Calculated properties

KIr$_2$O$_6$ in P-31m, #162 was studied in DFT-r2SCAN, where its formation enthalpy equals -0.99 eV/atom.
Y$_4$CO$_3$ in P2/c, #13 was studied in DFT-r2SCAN, where its formation enthalpy equals -2.56 eV/atom.
Hf$_2$Ga$_3$C$_4$ in P6$_3$/mmc, #194 was studied in DFT-r2SCAN, where its formation enthalpy equals -0.20 eV/atom.
Sb$_3$S$_2$ in R-3m, #166 was studied in r2SCAN+rVV10, where its formation enthalpy equals -0.09 eV/atom.
Within r2SCAN+rVV10, CaNi$_7$C$_{32}$O$_{32}$ in R3, #146 is found to have a formation enthalpy of -0.62 eV/atom.
Within DFT-r2SCAN, Ni$_5$Ge in Cmme, #67 is found to have a formation enthalpy of -0.12 eV/atom.
CdAlSbSe in R3m was studied in DFT-r2SCAN, where its formation enthalpy equals -0.55 eV/atom.
RbVO$_3$ in Pbcm, #57 was studied in r2SCAN+rVV10, where its formation enthalpy equals -2.57 eV/atom.
BaZn$_2$O$_3$ in I4/mmm, #139 was studied in r2SCAN+rVV10, where its formation enthalpy equals -2.06 eV/atom.
BaSr$_3$ in Pm-3m, #221 was studied in DFT-PBEsol, where its formation enthalpy equals 0.01 eV/atom.
Zr$_2$Au$_3$ in P4/nmm, #129 was studied in r2SCAN+rVV10, where its formation enthalpy equals -0.63 eV/atom.
Experiment gives AgGaSe2 (I-42d) a formation enthalpy of -239.4 kJ/mol (298 K, EMF). Within HSEsol, chalcopyrite AgGaSe$_2$ in I-42d, #122 is found to have a formation enthalpy of -0.56 eV/atom.
Within DFT-r2SCAN, Ga$_4$As$_3$N in P-43m, #215 is found to have a formation enthalpy of -0.28 eV/atom.
Within DFT-r2SCAN, DyPdIn$_5$ in P4/mmm, #123 is found to have a formation enthalpy of -0.52 eV/atom.
TaFeSi in Pnma, #62 was studied in r2SCAN+rVV10, where its formation enthalpy equals -0.54 eV/atom.
NbAs in I41md was studied in DFT-r2SCAN, where its formation enthalpy equals -0.79 eV/atom.
Ca2GeO4 in Pnma was studied in r2SCAN+rVV10, where its formation enthalpy equals -2.85 eV/atom.
Pb3SnTe4 in Pm-3m was studied in r2SCAN+rVV10, where its formation enthalpy equals -0.43 eV/atom.
Within r2SCAN+rVV10, LaVGe$_3$ in P6$_3$/mmc, #194 is found to have a formation enthalpy of -0.67 eV/atom.
Within DFT-r2SCAN, Hg3GeO4 in P1 is found to have a formation enthalpy of -0.86 eV/atom.
Sc$_5$SbAs$_2$ in Pnma, #62 (NSP calculation) was studied in r2SCAN+rVV10, where its formation enthalpy equals -1.09 eV/atom.
Within DFT-r2SCAN, AlVO$_3$ in R-3, #148 is found to have a formation enthalpy of -2.95 eV/atom.
HgCdTe$_2$ in P-4m2, #115 was studied in DFT-PBEsol, where its formation enthalpy equals -0.26 eV/atom.
In the lab, GeTe (R3m) shows a formation enthalpy of -32.64 kJ/mol, or -0.16912 eV/atom (298 K). Within HSEsol, GeTe in F-43m, #216 is found to have a formation enthalpy of 0.31 eV/atom.
Within r2SCAN+rVV10, ErAgS$_2$ in I4$_1$md, #109 is found to have a formation enthalpy of -1.56 eV/atom.
Zr$_4$MoC$_5$ in R-3m, #166 was studied in DFT-r2SCAN, where its formation enthalpy equals -0.78 eV/atom.
InMo$_3$Te$_3$ in P6$_3$/m, #176 was studied in r2SCAN+rVV10, where its formation enthalpy equals -0.28 eV/atom.
CuCd$_2$AlTe$_4$ in I-42m, #121 was studied in r2SCAN+rVV10, where its formation enthalpy equals -0.45 eV/atom.
spinel CoGa$_2$O$_4$ was studied in r2SCANh, where its formation enthalpy equals -1.95 eV/atom.
Within r2SCAN+rVV10, YSc$_3$O$_6$ in P2$_1$/m, #11 is found to have a formation enthalpy of -3.89 eV/atom.
Within optB86b-vdW, Bi4MgTe7 in P-3m1 is found to have a formation enthalpy of -0.33 eV/atom.
Sr$_2$InRuO$_6$ in P2$_1$/c, #14 was studied in DFT-r2SCAN, where its formation enthalpy equals -2.22 eV/atom.